cubic Au in #225, under (111)[1̄1̄2] shear, all other stress components relaxed | DFT (r2SCAN) (remark: this method missed its lab check; in r2SCAN an instability sets in before the peak) | ideal shear strength (first peak of the true stress): 1.70 GPa | ratio of the ideal strength to the shear modulus: 0.137
AlN in #186, ordered alloy with Cd substituting for 1 of 8 Al atoms, WZ structure, P3m1 Al₇CdN₈ cell, charge state q = 0, (101̄0)[1̄21̄0] shear loading, other σij = 0 | DFT (r2SCAN) (remark: not checked against measurements; earlier instabilities weren't tested) | ideal shear strength (first peak of the true stress): 15.9 GPa | engineering shear strain at the peak stress: 24.5 % | change in the ideal shear strength from the pure host's: -20.1 %
hexagonal ZnO in #186, wurtzite-type, sheared along [21̄1̄0] on (0001) with the remaining stresses relaxed to zero | DFT (r2SCAN) (remark: this method missed its lab check) | ideal shear strength (first peak of the true stress): 7.05 GPa | ratio of the ideal strength to the shear modulus: 0.180
cubic CaF₂ in #225, cubic fluorite, shear plane (001), shear direction [100], all other σij = 0 | DFT-PBEsol (remark: the same calculation in r2SCAN missed its lab check; in r2SCAN an instability sets in before the peak) | ideal shear strength (first peak of the true stress): 10.0 GPa
cubic GaAs in #216, under (110)[001] shear, all other stress components relaxed | RPBE (remark: the same calculation in r2SCAN missed its lab check) | ideal shear strength (first peak of the true stress): 10.5 GPa
rhombohedral Al₂O₃ in #167, corundum lattice, sheared along [11̄00] on the (112̄0) plane, remaining stresses kept at zero | RPBE (remark: the same calculation in r2SCAN missed its lab check; in r2SCAN an instability sets in before the peak) | ideal shear strength (first peak of the true stress): 15.7 GPa
cubic Ge in #227, (111)[112̄] shear superimposed on a constant hydrostatic tensile stress of 2 GPa, other stress components relaxed, stress and strain relative to the hydrostatic state | RPBE (remark: not checked against measurements) | ideal shear strength (first peak of the true stress): 5.05 GPa | engineering shear strain at the peak stress: 28 %
rhombohedral LiNbO₃ in #161, structure type LiNbO₃, shear plane (011̄2), shear direction [011̄1̄], other σij = 0 | DFT-PBEsol (remark: the same calculation in r2SCAN missed its lab check; the functionals may not fail in the same way) | ideal shear strength (first peak of the true stress): 9.41 GPa
GaN in P63mc, wurtzite structure, in shear on (11-22) along [11-2-3], other stresses relaxed | HSE06 on r2SCAN geometries (remark: the same calculation in r2SCAN missed its lab check) | ideal shear strength (estimated at r2SCAN's peak strain): 22.4 GPa
cubic MgO in #225, under (110)[11̄0] shear, all other stress components relaxed | DFT-PBEsol (remark: the same calculation in r2SCAN missed its lab check; in r2SCAN an instability sets in before the peak) | ideal shear strength (first peak of the true stress): 15.0 GPa
cubic InP in #216, under (001)[110] shear, all other stress components relaxed | HSE06 on r2SCAN geometries (remark: the same calculation in r2SCAN missed its lab check) | ideal shear strength (estimated at r2SCAN's peak strain): 10.4 GPa
WSi2 in I4/mmm, C11b structure, in shear on (011) along [100], other stresses relaxed | DFT-PBEsol (remark: the same calculation in r2SCAN missed its lab check; in r2SCAN an instability sets in before the peak) | ideal shear strength (first peak of the true stress): 27.8 GPa
NiSi in Pnma, MnP-type structure, axes b < a < c, in shear on (001) along [010], other stresses relaxed | RPBE (remark: the same calculation in r2SCAN missed its lab check; not well converged with the k-mesh, so an early peak may not be real) | ideal shear strength (first peak of the true stress): 7.18 GPa
SiO2 in P3121, α-quartz structure, in shear on (10-11) along [-12-10], other stresses relaxed | DFT (r2SCAN) (remark: this method missed its lab check; the functionals may not fail in the same way; the indices depend on the axes' setting, which may be turned 180° about c from the usual one) | ideal shear strength (first peak of the true stress): 19.4 GPa | ratio of the ideal strength to the shear modulus: 0.336
cubic W in #229, under (112)[111̄] shear, all other stress components relaxed | DFT (r2SCAN) (remark: this method missed its lab check; in r2SCAN an instability sets in before the peak) | ideal shear strength (first peak of the true stress): 28.3 GPa | ratio of the ideal strength to the shear modulus: 0.163
cubic CoSi₂ in #225, fluorite-type structure, under a constant hydrostatic pressure of 4 GPa, in shear on (001) along [110], other stresses relaxed, stress and strain counted from the hydrostatic state | DFT (r2SCAN) (remark: not checked against measurements; the structure may change to another form before the highest stress; in r2SCAN an instability sets in before the peak) | ideal shear strength (first peak of the true stress): 31.0 GPa | engineering shear strain at the peak stress: 38.5 %
cubic NiAl in #221, under (112)[1̄1̄1] shear, all other stress components relaxed | RPBE (remark: the same calculation in r2SCAN missed its lab check) | ideal shear strength (first peak of the true stress): 7.34 GPa
rhombohedral LiTaO₃ in #161, structure type LiNbO₃, shear plane (011̄2), shear direction [011̄1̄], other σij = 0 | RPBE (remark: the same calculation in r2SCAN missed its lab check; the crystal gives way abruptly) | ideal shear strength (first peak of the true stress): 6.49 GPa
Ru in P63/mmc, in shear on (10-10) along [-12-10], other stresses relaxed | DFT-PBEsol (remark: the same calculation in r2SCAN missed its lab check; in r2SCAN an instability sets in before the peak) | ideal shear strength (first peak of the true stress): 24.6 GPa
C in Fd-3m, in shear on (001) along [100], other stresses relaxed | HSE06 on r2SCAN geometries (remark: the same calculation in r2SCAN missed its lab check; in r2SCAN an instability sets in before the peak) | ideal shear strength (estimated at r2SCAN's peak strain): 146.7 GPa
Si in #227, ordered alloy with Ge substituting for 1 of 8 Si atoms, electrically neutral P4̄3m cell of Si₇Ge, shear loading along [112̄] on (111), fully relaxed apart from the imposed shear | DFT-PBEsol (remark: not checked against measurements; earlier instabilities weren't tested) | ideal shear strength (first peak of the true stress): 6.45 GPa | engineering shear strain at the peak stress: 28 % | change in the ideal shear strength from the pure host's: -3.7 %
monoclinic HfO₂ in #14, monoclinic baddeleyite phase, a < b < c, β = 100°, sheared on the (101) plane in the [010] direction, other stresses relaxed to zero | HSE06 on r2SCAN geometries (remark: the same calculation in r2SCAN missed its lab check) | ideal shear strength (estimated at r2SCAN's peak strain): 12.1 GPa
cubic Ta in #229, under (110)[11̄1] shear, all other stress components relaxed | DFT (r2SCAN) (remark: this method missed its lab check; the structure may change to another form before the highest stress) | ideal shear strength (first peak of the true stress): 7.46 GPa | ratio of the ideal strength to the shear modulus: 0.133
cubic Mo in #229, under (110)[001] shear, all other stress components relaxed | DFT (r2SCAN) (remark: this method missed its lab check) | ideal shear strength (first peak of the true stress): 22.5 GPa | ratio of the ideal strength to the shear modulus: 0.224
Rh in Fm-3m, in shear on (111) along [11-2], other stresses relaxed | RPBE (remark: the same calculation in r2SCAN missed its lab check) | ideal shear strength (first peak of the true stress): 11.2 GPa
hexagonal WC in #187, structure type WC, shear plane (101̄0), shear direction [1̄21̄0], other σij = 0 | RPBE (remark: the same calculation in r2SCAN missed its lab check) | ideal shear strength (first peak of the true stress): 40.5 GPa